Relaxed structures from a DFT study of interstitial H in amorphous In-Sn-Zn oxide (In:Sn:Zn = 1:1:1)

They can include metastable forms and reference structures, such as a clean host or a free molecule. Learned potentials proposed many of the starting structures, and made any amorphous part.

A periodic cell (HIn20O90Sn20Zn20, charge +1), relaxed in r2SCAN:
151
Lattice="12.3666 0 0 0 12.3666 0 0 0 12.3666" pbc="T T T"
O 1.068 7.141 0.013
O 2.684 2.129 0.145
O 3.267 5.337 0.146
Zn 0.88 9.266 0.126
O 1.976 10.993 0.097
O 0.632 4.162 0.345
O 4.164 8.089 0.486
O 9.615 0.104 0.62
In 4.397 3.329 0.623
O 5.95 4.658 0.741
O 8.918 9.087 0.684
O 11.574 10.063 0.803
Zn 9.227 5.277 0.927
Sn 7.881 1.021 1.22
O 10.876 6.618 1.197
O 0.535 0.705 1.271
Sn 2.732 6.864 1.338
O 4.175 11.52 1.371
O 5.918 1.822 1.468
O 10.435 3.923 1.503
Zn 7.422 9.905 1.481
Sn 1.514 2.45 1.772
Zn 6.162 6.586 1.947
O 2.175 8.727 1.936
Sn 2.127 11.775 1.974
Sn 12.056 5.142 2.05
In 4.379 9.448 2.101
In 11.277 11.867 2.096
O 7.815 5.501 2.236
In 10.405 8.671 2.171
O 3.172 3.504 2.337
Zn 6.924 3.676 2.273
O 7.261 11.754 2.261
Zn 5.253 0.33 2.473
O 6.295 8.745 2.57
O 1.55 5.829 2.656
O 4.204 6.468 2.733
O 8.302 2.195 2.786
O 0.177 3.32 2.973
O 2.538 1.042 3.07
O 0.695 10.959 3.087
In 10.312 2.84 3.243
O 10.154 10.527 3.207
O 12.045 8.261 3.526
Zn 9.058 6.016 3.638
O 8.871 7.909 3.555
O 3.23 10.439 3.577
O 10.824 0.866 3.666
O 5.536 3.87 3.671
Sn 3.282 4.894 3.732
O 11.018 5.443 3.826
Sn 1.475 9.185 3.78
In 7.87 12.298 4.316
O 5.694 0.272 4.391
Sn 7.227 8.647 4.504
O 6.321 6.843 4.559
Zn 5.299 2.188 4.764
Zn 11.181 10.008 4.76
O 8.411 4.773 4.946
Zn 11.212 7.114 4.932
O 2.456 7.755 4.904
Zn 2.296 1.117 5.016
O 1.984 4.005 4.976
Zn 4.519 11.046 5.031
Zn 0.106 4.358 5.102
O 5.365 9.332 5.142
O 8.061 10.388 5.063
Sn 6.391 4.95 5.203
O 10.925 3.031 5.337
O 4.285 5.373 5.46
In 4.432 7.5 5.454
O 0.699 9.67 5.634
Sn 10.93 0.898 5.682
O 8.837 1.092 5.713
O 3.756 2.089 5.925
O 10.414 8.559 5.864
O 0.631 0.817 6.066
O 6.406 3.132 6.072
O 12.336 6.095 6.17
O 3.191 11.876 6.178
O 10.732 11.308 6.263
In 9.55 4.093 6.49
In 1.345 7.8 6.704
O 7.645 8.366 6.67
Sn 9.155 9.766 6.763
In 2.777 3.761 6.911
In 1.42 11.107 6.926
O 6.792 5.544 7.209
O 0.614 3.693 7.534
In 4.255 0.723 7.595
O 2.208 5.867 7.577
O 4.707 7.522 7.623
Zn 8.505 1.186 7.676
O 10.721 1.298 7.739
O 8.293 11.338 7.74
O 2.453 9.371 7.826
O 8.434 3.194 7.961
Sn 6.395 3.668 7.988
O 4.478 4.296 8.127
O 10.417 5.101 8.102
O 5.337 11.321 8.111
In 0.454 1.734 8.209
Sn 0.027 5.524 8.188
Sn 6.736 7.368 8.153
O 2.677 1.951 8.349
Zn 4.368 9.655 8.313
O 5.886 1.761 8.475
O 0.263 7.52 8.482
O 10.197 9.71 8.518
In 10.699 11.693 8.534
O 0.497 11.932 8.582
Sn 3.749 5.989 8.855
Sn 7.045 11.144 9.313
O 8.121 6.769 9.393
Zn 11.548 8.752 9.417
O 6.264 9.044 9.357
O 8.135 0.696 9.596
In 9.227 4.429 9.714
Zn 2.051 8.784 9.715
O 7.012 3.82 9.967
O 2.561 4.205 10.012
O 5.355 6.499 10.014
O 2.647 6.981 10.175
O 2.905 0.149 10.338
O 12.238 5.394 10.339
O 0.719 1.846 10.389
Sn 2.791 2.196 10.42
O 3.848 9.574 10.378
Sn 6.511 1.733 10.45
O 10.327 2.896 10.545
O 0.6 9.733 10.517
O 10.962 12.007 10.625
O 8.188 10.22 10.741
In 0.846 11.901 10.761
O 5.928 12.172 10.776
Zn 9.634 1.181 11.027
O 4.753 2.546 10.998
O 10.543 8.302 11.002
In 8.517 7.947 11.099
Sn 5.22 8.299 11.15
Zn 11.966 3.273 11.306
In 6.679 5.37 11.333
Sn 1.708 5.47 11.277
O 8.841 5.566 11.478
In 4.106 11.364 11.562
Zn 11.495 6.83 11.715
H 6.746 10.298 11.706
In 10.025 10.494 11.803
O 7.891 2.017 11.895
O 6.738 7.347 12.128
O 5.969 9.987 12.244

A periodic cell (HIn20O90Sn20Zn20, charge +1), relaxed in HSE06:
151
Lattice="12.3666 0 0 0 12.3666 0 0 0 12.3666" pbc="T T T"
O 1.081 7.157 0.006
Zn 0.865 9.274 0.116
O 1.968 10.989 0.11
O 2.668 2.184 0.159
O 3.246 5.339 0.154
O 0.609 4.213 0.325
O 4.181 8.077 0.49
O 9.629 0.097 0.628
In 4.389 3.365 0.619
O 5.949 4.679 0.705
O 8.925 9.11 0.682
O 11.564 10.067 0.802
Zn 9.237 5.271 0.903
Sn 7.908 1.023 1.225
O 10.883 6.618 1.197
O 0.559 0.704 1.302
Sn 2.729 6.867 1.327
O 4.17 11.515 1.367
O 5.95 1.843 1.472
O 10.445 3.929 1.521
Zn 7.411 9.899 1.479
Sn 1.547 2.43 1.81
Zn 6.129 6.498 1.945
Sn 12.056 5.141 2.037
O 2.204 8.71 1.961
Sn 2.134 11.763 1.977
In 4.371 9.441 2.097
In 11.295 11.858 2.103
O 7.825 5.477 2.22
In 10.395 8.683 2.178
Zn 6.933 3.656 2.271
O 7.278 11.775 2.265
Zn 5.276 0.335 2.448
O 3.193 3.505 2.367
O 1.547 5.831 2.644
O 6.279 8.784 2.595
O 4.188 6.445 2.719
O 8.35 2.195 2.764
O 0.199 3.326 2.95
O 2.547 1.025 3.077
O 0.715 10.943 3.08
In 10.348 2.817 3.229
O 10.175 10.53 3.205
O 8.856 7.906 3.545
O 12.052 8.282 3.527
Zn 9.053 6.007 3.627
O 3.236 10.431 3.573
O 10.888 0.87 3.671
O 5.588 3.87 3.684
Sn 3.237 4.921 3.734
O 11.035 5.454 3.817
Sn 1.485 9.181 3.786
In 7.837 12.275 4.333
O 5.689 0.279 4.384
Sn 7.218 8.638 4.501
O 6.313 6.844 4.566
Zn 5.295 2.205 4.777
Zn 11.188 10.006 4.766
Zn 11.225 7.127 4.93
O 2.464 7.763 4.92
Zn 2.295 1.104 5.031
O 1.969 4.036 4.992
O 8.404 4.824 4.993
Zn 4.517 11.038 5.03
Zn 0.086 4.381 5.093
O 8.058 10.371 5.053
Sn 6.387 4.956 5.214
O 5.369 9.321 5.173
O 10.903 3.032 5.332
O 4.279 5.379 5.43
In 4.435 7.497 5.466
O 0.72 9.668 5.64
Sn 10.931 0.895 5.679
O 8.841 1.066 5.691
O 3.743 2.101 5.937
O 10.396 8.566 5.854
O 0.622 0.821 6.075
O 6.395 3.151 6.095
O 12.33 6.101 6.185
O 3.193 11.88 6.189
O 10.725 11.314 6.257
In 9.544 4.095 6.495
In 1.355 7.794 6.712
O 7.646 8.366 6.671
Sn 9.148 9.767 6.755
In 2.764 3.768 6.92
In 1.439 11.094 6.931
O 6.759 5.552 7.225
In 4.252 0.741 7.595
O 0.626 3.696 7.567
O 2.21 5.871 7.583
O 4.707 7.509 7.627
Zn 8.51 1.182 7.662
O 10.728 1.281 7.732
O 8.275 11.317 7.73
O 2.461 9.368 7.83
O 8.424 3.198 7.957
Sn 6.382 3.68 8.002
O 4.463 4.309 8.129
O 10.421 5.072 8.113
Sn 6.728 7.384 8.143
O 5.329 11.347 8.118
In 0.464 1.728 8.202
Sn 0.022 5.526 8.189
Zn 4.373 9.671 8.335
O 2.679 1.939 8.368
O 5.856 1.786 8.489
O 0.256 7.518 8.468
O 10.204 9.717 8.492
In 10.726 11.68 8.514
O 0.511 11.927 8.569
Sn 3.749 5.999 8.853
O 6.245 9.058 9.345
Sn 7.039 11.151 9.303
O 8.08 6.799 9.404
Zn 11.538 8.749 9.41
O 8.102 0.69 9.57
In 9.236 4.374 9.716
Zn 2.054 8.774 9.717
O 6.999 3.811 9.969
O 2.558 4.189 10.042
O 5.327 6.509 10.034
O 2.631 6.961 10.164
O 12.25 5.408 10.319
O 2.888 0.155 10.387
Sn 6.489 1.72 10.448
O 0.721 1.829 10.381
Sn 2.782 2.194 10.434
O 3.85 9.567 10.4
O 0.604 9.739 10.504
O 10.333 2.871 10.56
O 10.959 11.985 10.606
O 8.19 10.229 10.724
In 0.848 11.888 10.746
O 5.914 12.16 10.762
Zn 9.621 1.156 11.005
O 4.74 2.514 11.026
O 10.536 8.301 10.997
In 8.513 7.993 11.069
Sn 5.227 8.301 11.154
Zn 11.983 3.26 11.3
In 6.701 5.396 11.303
Sn 1.701 5.469 11.277
O 8.848 5.531 11.446
In 4.104 11.358 11.565
Zn 11.493 6.829 11.713
H 6.732 10.306 11.693
In 10.018 10.508 11.814
O 7.882 1.955 11.877
O 6.762 7.367 12.093
O 5.973 9.989 12.239

A periodic cell (HIn20O90Sn20Zn20, charge +1), relaxed in r2SCAN:
151
Lattice="12.3666 0 0 0 12.3666 0 0 0 12.3666" pbc="T T T"
O 0.999 7.057 0.05
O 5.596 9.979 0.071
O 2.642 2.127 0.175
O 3.151 5.253 0.174
Zn 0.89 9.244 0.24
O 1.98 10.987 0.155
O 0.542 4.104 0.404
O 4.155 7.845 0.514
O 9.664 0.122 0.631
In 4.317 3.403 0.587
O 5.844 4.79 0.683
O 8.864 9.148 0.719
O 11.566 10.052 0.878
Zn 9.15 5.243 0.965
Sn 7.916 1.034 1.213
Zn 7.232 9.962 1.226
O 0.503 0.728 1.283
O 10.78 6.593 1.27
Sn 2.657 6.774 1.4
O 4.108 11.772 1.392
O 6.005 2.002 1.512
O 10.331 3.885 1.597
Sn 1.461 2.486 1.802
Zn 6.051 6.642 1.846
O 2.131 8.687 1.894
In 4.357 9.508 1.875
Sn 2.124 11.848 2.007
Sn 11.974 5.129 2.106
O 7.177 11.774 2.145
Zn 6.734 3.759 2.237
In 10.329 8.707 2.216
In 11.294 11.877 2.154
O 7.72 5.477 2.258
Zn 5.296 0.443 2.446
O 3.143 3.506 2.352
O 6.246 8.731 2.507
O 1.459 5.792 2.72
O 4.129 6.405 2.798
O 8.368 1.89 2.966
O 0.127 3.333 3.046
O 0.71 10.971 3.118
O 2.419 1.103 3.153
In 10.298 2.793 3.327
O 10.14 10.568 3.274
O 3.257 10.416 3.474
Zn 8.992 6.018 3.639
O 8.854 7.922 3.62
O 12.021 8.307 3.553
O 5.452 3.886 3.739
O 10.945 0.862 3.753
Sn 3.307 4.827 3.809
Sn 1.498 9.191 3.759
O 10.944 5.455 3.879
In 7.897 0.044 4.222
O 5.704 0.315 4.366
Sn 7.132 8.684 4.387
O 6.294 6.859 4.574
Zn 5.297 2.182 4.83
Zn 11.259 10.024 4.762
Zn 11.209 7.12 4.936
O 2.438 7.758 4.898
Zn 4.513 11.079 4.932
O 1.994 3.937 5.042
O 8.364 4.772 4.956
O 7.938 10.46 4.985
Zn 2.262 1.191 5.079
Zn 0.111 4.336 5.116
O 5.333 9.358 5.141
Sn 6.357 4.981 5.248
O 10.901 3.031 5.41
In 4.415 7.522 5.43
O 4.269 5.396 5.543
O 0.729 9.681 5.645
Sn 10.928 0.892 5.753
O 8.84 1.037 5.796
O 10.437 8.588 5.921
O 3.764 2.09 5.998
O 0.629 0.804 6.149
O 6.397 3.159 6.113
O 12.336 6.08 6.169
O 3.235 11.86 6.186
O 10.692 11.276 6.274
In 9.524 4.151 6.503
O 7.606 8.401 6.646
Sn 9.037 9.835 6.58
In 1.362 7.787 6.71
In 2.758 3.737 7.009
In 1.472 11.101 6.952
O 6.778 5.571 7.248
H 10.956 8.996 7.525
In 4.276 0.7 7.628
O 0.596 3.668 7.594
O 2.202 5.866 7.589
O 4.719 7.575 7.626
Zn 8.557 1.239 7.731
O 10.72 1.232 7.808
O 2.468 9.351 7.843
O 8.49 11.2 7.925
O 8.431 3.232 7.99
Sn 6.38 3.69 8.03
O 10.394 5.138 8.115
O 4.461 4.319 8.21
Sn 0.01 5.513 8.197
Sn 6.747 7.412 8.168
O 5.416 11.327 8.159
In 0.435 1.689 8.266
O 10.516 9.444 8.299
Zn 4.397 9.678 8.324
O 2.662 1.906 8.385
O 0.215 7.513 8.45
O 5.866 1.785 8.514
In 10.69 11.572 8.532
O 0.49 11.849 8.611
Sn 3.761 6.065 8.837
O 8.091 6.764 9.436
O 6.306 9.065 9.423
Sn 7.078 11.111 9.426
O 8.125 0.693 9.587
In 9.246 4.414 9.743
Zn 11.679 8.651 9.667
Zn 2.105 8.797 9.747
O 6.999 3.823 10.003
O 2.466 4.128 10.038
O 5.331 6.561 10.033
O 2.586 6.946 10.17
O 12.178 5.38 10.349
O 2.921 0.113 10.351
O 0.697 1.754 10.434
O 3.844 9.577 10.357
Sn 6.51 1.739 10.475
Sn 2.767 2.155 10.458
O 10.348 2.854 10.517
O 0.662 9.692 10.624
O 8.408 10.167 10.617
O 10.953 11.934 10.596
In 0.862 11.859 10.796
O 5.999 12.171 10.862
Zn 9.65 1.141 10.989
O 4.734 2.503 11.04
In 8.51 8.022 11.087
O 10.547 8.268 11.111
Sn 5.2 8.35 11.216
Sn 1.65 5.444 11.267
In 6.696 5.442 11.295
Zn 11.958 3.188 11.352
O 8.858 5.54 11.5
In 4.142 11.396 11.605
Zn 11.422 6.733 11.796
O 7.934 2.016 11.889
In 10.028 10.53 11.906
O 6.769 7.413 12.13

A periodic cell (HIn20O90Sn20Zn20, charge +1), relaxed in HSE06:
151
Lattice="12.3666 0 0 0 12.3666 0 0 0 12.3666" pbc="T T T"
O 1.017 7.057 0.028
O 5.564 9.967 0.079
O 2.631 2.138 0.188
O 3.124 5.256 0.177
Zn 0.885 9.256 0.245
O 1.961 11 0.158
O 0.527 4.096 0.414
O 4.186 7.807 0.54
O 9.675 0.115 0.638
In 4.287 3.438 0.552
O 5.823 4.806 0.628
O 8.864 9.163 0.721
Zn 9.153 5.227 0.944
O 11.552 10.05 0.879
Sn 7.938 1.034 1.228
Zn 7.221 9.968 1.221
O 0.508 0.749 1.315
O 10.779 6.578 1.259
Sn 2.64 6.761 1.406
O 4.096 11.78 1.385
O 6.059 2.028 1.542
O 10.321 3.881 1.639
Sn 1.472 2.499 1.819
Zn 6.036 6.67 1.778
O 2.145 8.675 1.895
In 4.344 9.496 1.874
Sn 2.124 11.87 1.992
Sn 11.961 5.126 2.103
O 7.171 11.781 2.127
Zn 6.67 3.815 2.215
O 7.708 5.486 2.228
In 10.319 8.724 2.224
In 11.31 11.875 2.16
O 3.155 3.519 2.35
Zn 5.311 0.453 2.421
O 6.236 8.742 2.508
O 1.428 5.794 2.697
O 4.104 6.391 2.802
O 8.452 1.794 2.988
O 0.14 3.346 3.052
O 0.737 10.965 3.091
O 2.423 1.108 3.154
In 10.346 2.75 3.326
O 10.158 10.577 3.272
O 3.266 10.406 3.464
Zn 8.977 6.008 3.622
O 8.847 7.925 3.611
O 12.026 8.332 3.551
O 11.034 0.854 3.778
O 5.448 3.912 3.771
Sn 3.351 4.813 3.823
Sn 1.506 9.198 3.752
O 10.944 5.475 3.874
In 7.886 0.038 4.228
O 5.71 0.331 4.356
Sn 7.133 8.685 4.373
O 6.297 6.877 4.594
Zn 11.268 10.027 4.767
Zn 5.304 2.192 4.861
Zn 11.219 7.133 4.93
O 2.445 7.791 4.91
Zn 4.512 11.083 4.925
O 8.35 4.831 5.005
O 7.947 10.453 4.968
Zn 2.262 1.179 5.086
O 2.021 3.976 5.055
Zn 0.123 4.362 5.088
O 5.348 9.364 5.131
Sn 6.353 5.011 5.282
O 10.89 3.033 5.41
In 4.418 7.544 5.418
O 4.285 5.431 5.549
O 0.744 9.69 5.639
Sn 10.933 0.889 5.763
O 8.851 1.014 5.796
O 10.428 8.601 5.922
O 3.756 2.096 6.014
O 6.389 3.193 6.135
O 0.628 0.807 6.165
O 12.334 6.084 6.179
O 3.236 11.862 6.195
O 10.681 11.281 6.274
In 9.527 4.154 6.503
Sn 9.033 9.844 6.567
In 1.364 7.783 6.708
O 7.611 8.417 6.654
In 2.749 3.736 7.032
In 1.485 11.088 6.953
O 6.744 5.588 7.286
H 10.944 9.006 7.503
In 4.27 0.708 7.631
O 0.615 3.669 7.625
O 2.212 5.873 7.586
O 4.733 7.594 7.617
Zn 8.562 1.253 7.725
O 10.732 1.223 7.808
O 2.467 9.345 7.845
O 8.492 11.171 7.933
O 8.423 3.247 7.987
Sn 6.365 3.702 8.049
O 10.405 5.103 8.127
O 4.444 4.334 8.228
Sn 0.012 5.511 8.198
Sn 6.753 7.442 8.168
O 5.411 11.344 8.16
In 0.447 1.678 8.263
O 10.53 9.451 8.286
Zn 4.393 9.694 8.348
O 2.663 1.885 8.402
O 0.225 7.504 8.445
O 5.84 1.805 8.52
In 10.696 11.565 8.516
O 0.492 11.833 8.595
Sn 3.786 6.107 8.793
O 6.293 9.084 9.423
Sn 7.072 11.115 9.417
O 8.066 6.807 9.453
O 8.094 0.687 9.561
In 9.27 4.351 9.747
Zn 11.668 8.647 9.654
Zn 2.099 8.767 9.744
O 6.982 3.803 10.006
O 5.323 6.581 10.032
O 2.424 4.065 10.083
O 2.598 6.911 10.148
O 12.195 5.39 10.335
O 2.913 0.093 10.37
O 0.695 1.699 10.428
O 3.835 9.555 10.375
Sn 6.49 1.721 10.47
Sn 2.754 2.121 10.476
O 10.361 2.82 10.543
O 0.664 9.677 10.619
O 8.386 10.192 10.636
O 10.943 11.901 10.577
In 0.863 11.826 10.767
O 5.98 12.156 10.838
Zn 9.636 1.111 10.98
O 4.721 2.457 11.062
In 8.501 8.069 11.07
O 10.533 8.26 11.099
Sn 5.191 8.341 11.225
Sn 1.65 5.437 11.253
In 6.716 5.46 11.255
Zn 11.989 3.14 11.358
O 8.847 5.475 11.47
In 4.14 11.385 11.607
Zn 11.435 6.745 11.797
O 7.918 1.947 11.876
In 10.022 10.538 11.916
O 6.779 7.424 12.107

A periodic cell (HIn20O90Sn20Zn20, charge -1), relaxed in r2SCAN:
151
Lattice="12.3666 0 0 0 12.3666 0 0 0 12.3666" pbc="T T T"
O 1.028 7.044 0.058
O 5.659 10.026 0.093
O 1.973 11.112 0.132
O 2.676 2.174 0.224
O 3.257 5.283 0.207
Zn 0.917 9.349 0.271
O 0.626 4.143 0.429
O 4.098 8.004 0.427
O 9.641 0.169 0.626
In 4.391 3.332 0.691
O 5.997 4.57 0.696
O 8.878 9.165 0.709
Zn 9.164 5.389 0.923
O 11.566 10.127 0.85
Sn 7.871 1.065 1.191
O 10.79 6.673 1.163
O 0.506 0.816 1.332
Sn 2.724 6.868 1.343
Zn 7.273 9.976 1.345
O 4.096 11.732 1.416
O 5.935 1.864 1.452
O 10.39 4.017 1.483
Sn 1.489 2.55 1.855
O 2.117 8.758 1.869
In 4.372 9.553 1.91
Sn 2.108 11.884 2.009
Sn 12.004 5.254 2.055
In 10.354 8.775 2.219
O 7.203 11.838 2.228
In 11.298 11.956 2.173
Zn 6.937 3.753 2.265
O 7.784 5.601 2.264
O 3.168 3.569 2.45
Zn 6.212 6.805 2.364
Zn 5.256 0.409 2.504
O 6.237 8.86 2.647
O 8.296 2.26 2.75
O 1.517 5.871 2.667
O 4.167 6.518 2.778
O 0.129 3.45 3.032
O 10.02 10.667 3.118
O 0.695 11.012 3.103
O 2.463 1.124 3.16
In 10.268 2.965 3.239
O 12.056 8.174 3.339
O 8.765 8.017 3.502
O 3.221 10.389 3.53
O 10.863 1.033 3.661
O 5.604 3.893 3.684
Zn 9.054 6.153 3.666
Sn 3.158 5.025 3.802
O 10.979 5.553 3.825
Sn 1.395 9.186 3.753
In 7.745 0.029 4.319
O 5.593 0.335 4.427
O 6.316 6.923 4.51
Sn 7.25 8.803 4.647
Zn 5.234 2.27 4.791
O 2.417 7.627 4.83
Zn 11.312 7.297 4.907
O 8.387 4.933 4.994
Zn 10.177 10.367 4.986
O 8.08 10.544 5.045
Zn 2.242 1.112 5.092
O 1.91 4.139 5.074
Zn 0.026 4.456 5.108
Zn 4.344 11.057 5.051
Sn 6.362 5.012 5.212
O 5.342 9.42 5.295
O 10.801 3.209 5.364
In 4.398 7.583 5.366
O 4.299 5.43 5.457
O 0.704 9.43 5.619
O 8.866 1.06 5.723
Sn 11.006 1.114 5.674
O 10.19 8.593 5.723
O 3.724 2.094 5.976
O 0.629 1.295 6.121
O 6.418 3.178 6.079
O 11.212 11.552 6.121
O 2.953 11.827 6.238
O 12.182 6.141 6.258
In 9.517 4.335 6.562
In 1.386 7.749 6.749
O 7.572 8.28 6.673
In 1.012 10.967 6.922
In 2.684 3.73 6.978
O 6.739 5.571 7.247
In 4.135 0.664 7.614
Zn 8.58 1.337 7.609
O 2.179 5.843 7.586
O 4.559 7.568 7.595
Sn 9.558 8.788 7.584
O 0.507 3.756 7.675
O 10.675 1.37 7.764
O 2.371 9.378 7.869
O 8.415 3.279 7.965
Sn 6.331 3.68 7.996
O 11.404 9.822 8.039
O 8.735 10.742 7.955
O 5.41 11.314 8.013
O 4.429 4.319 8.125
Sn 6.535 7.413 8.125
Zn 4.255 9.782 8.245
In 0.421 1.782 8.283
O 10.273 5.26 8.287
Sn 12.311 5.555 8.292
O 2.652 1.999 8.403
In 10.643 11.694 8.406
O 5.771 1.784 8.453
O 0.337 7.466 8.617
O 0.54 12.067 8.611
Sn 3.709 6.005 8.861
H 8.903 6.722 8.863
Sn 7.152 11.047 9.249
O 8.097 0.625 9.357
O 8.063 6.805 9.36
O 6.317 9.05 9.388
Zn 11.732 8.83 9.596
In 9.179 4.203 9.834
Zn 2.111 8.761 9.755
O 5.402 6.55 9.914
O 6.954 3.796 9.977
O 2.572 4.195 10.055
O 2.665 6.948 10.243
O 2.972 0.157 10.326
O 3.864 9.63 10.318
Sn 6.463 1.65 10.371
O 12.207 5.327 10.431
O 0.744 1.836 10.485
Sn 2.803 2.191 10.478
O 10.395 2.774 10.577
O 10.948 11.954 10.55
O 0.734 9.721 10.68
O 8.351 10.197 10.671
In 0.88 11.898 10.733
O 5.995 12.088 10.694
Zn 9.668 1.071 11.015
O 10.548 8.291 10.981
O 4.754 2.464 11.054
In 8.511 8.089 11.156
Sn 5.234 8.438 11.189
Sn 1.707 5.43 11.328
In 6.613 5.406 11.345
Zn 11.988 3.226 11.408
O 8.774 5.527 11.437
In 4.171 11.418 11.599
Zn 11.492 6.82 11.71
O 7.909 1.875 11.756
In 10.026 10.581 11.887
O 6.758 7.421 12.032

A periodic cell (HIn20O90Sn20Zn20, charge -1), relaxed in HSE06:
151
Lattice="12.3666 0 0 0 12.3666 0 0 0 12.3666" pbc="T T T"
O 1.937 11.232 0.044
O 5.63 10.031 0.116
O 3.247 5.252 0.188
O 2.685 2.13 0.323
Zn 0.92 9.432 0.26
O 0.613 4.132 0.448
O 4.152 7.96 0.406
O 9.615 0.168 0.628
O 6.021 4.515 0.657
O 8.887 9.197 0.708
In 4.388 3.329 0.764
O 11.568 10.189 0.839
Zn 9.164 5.439 0.894
O 10.796 6.712 1.145
Sn 7.84 1.061 1.194
Sn 2.725 6.862 1.267
O 0.433 0.951 1.365
O 5.891 1.786 1.442
Zn 7.266 9.967 1.375
O 10.379 4.077 1.513
O 4.005 11.621 1.522
O 2.121 8.771 1.77
Sn 2.04 12.095 1.838
Sn 1.499 2.685 1.904
In 4.348 9.482 1.935
Sn 11.962 5.298 2.063
Zn 6.994 3.805 2.249
O 7.783 5.666 2.231
In 10.358 8.796 2.212
In 11.317 11.967 2.186
O 7.217 11.848 2.269
Zn 6.194 6.832 2.408
Zn 5.241 0.345 2.514
O 3.136 3.731 2.52
O 1.453 5.95 2.597
O 8.323 2.314 2.657
O 6.245 8.878 2.683
O 4.124 6.581 2.756
O 0.868 11.036 3.019
O 2.452 1.195 3.138
O 0.104 3.522 3.064
O 10.093 10.665 3.128
In 10.277 2.949 3.208
O 12.079 8.233 3.317
O 8.799 8.038 3.532
O 10.879 1.044 3.661
O 5.724 3.845 3.687
Zn 9.035 6.156 3.667
Sn 1.452 9.168 3.689
O 10.971 5.626 3.829
O 3.369 9.925 3.759
Sn 2.988 5.244 3.878
O 5.561 0.31 4.45
In 7.676 12.355 4.375
O 6.316 6.929 4.514
Sn 7.29 8.777 4.689
Zn 5.206 2.288 4.793
O 2.406 7.367 4.801
Zn 11.337 7.336 4.895
O 8.354 4.984 5.03
Zn 10.189 10.38 5
O 8.108 10.523 5.037
Zn 2.218 1.105 5.092
O 1.865 4.203 5.122
Zn 12.336 4.447 5.138
Zn 4.342 10.973 5.134
Sn 6.333 5.006 5.217
O 10.725 3.219 5.348
In 4.395 7.639 5.303
O 4.317 5.455 5.418
O 5.446 9.395 5.452
O 0.842 9.348 5.58
O 8.862 1.019 5.707
Sn 11.005 1.127 5.667
O 10.249 8.624 5.754
O 3.696 2.095 5.983
O 0.598 1.434 6.082
O 6.383 3.187 6.114
O 11.283 11.572 6.086
O 2.921 11.816 6.243
O 12.148 6.137 6.289
In 9.466 4.34 6.569
In 1.404 7.66 6.734
O 7.658 8.215 6.675
In 1.007 10.85 6.949
In 2.663 3.726 6.999
O 6.701 5.564 7.268
In 4.104 0.669 7.615
Zn 8.577 1.34 7.597
O 2.202 5.831 7.588
O 4.598 7.571 7.572
Sn 9.612 8.761 7.609
O 10.673 1.351 7.748
O 0.495 3.773 7.725
O 2.397 9.311 7.862
O 8.39 3.273 7.97
Sn 6.299 3.681 8.018
O 11.502 9.853 8.016
O 8.764 10.733 7.963
O 5.402 11.333 8.008
Sn 6.565 7.418 8.11
O 4.402 4.324 8.157
In 0.436 1.786 8.254
O 10.242 5.225 8.297
Sn 12.26 5.552 8.313
Zn 4.285 9.766 8.251
O 2.639 1.99 8.414
In 10.659 11.684 8.372
O 5.715 1.8 8.481
O 0.346 7.442 8.617
O 0.568 12.083 8.553
Sn 3.757 6.062 8.796
H 8.903 6.711 8.883
Sn 7.158 11.061 9.228
O 8.047 0.624 9.329
O 8.064 6.826 9.366
O 6.322 9.067 9.356
Zn 11.748 8.834 9.582
In 9.163 4.155 9.84
Zn 2.125 8.708 9.752
O 5.416 6.575 9.908
O 6.928 3.784 9.98
O 2.502 4.096 10.09
O 2.684 6.886 10.212
O 3.009 0.147 10.309
O 3.877 9.603 10.326
Sn 6.416 1.634 10.377
O 12.197 5.32 10.431
O 0.75 1.775 10.491
Sn 2.8 2.155 10.51
O 10.934 11.935 10.512
O 10.385 2.758 10.608
In 0.877 11.889 10.64
O 0.769 9.716 10.662
O 8.339 10.228 10.674
O 5.979 12.067 10.681
Zn 9.644 1.055 11.012
O 10.561 8.316 10.983
O 4.728 2.432 11.107
In 8.53 8.143 11.11
Sn 5.268 8.445 11.182
Sn 1.707 5.393 11.299
In 6.615 5.415 11.336
Zn 12.007 3.17 11.42
O 8.757 5.478 11.412
In 4.172 11.389 11.591
O 7.868 1.815 11.743
Zn 11.517 6.835 11.691
In 10.011 10.617 11.896
O 6.803 7.445 11.981
O 1.055 7.014 12.36
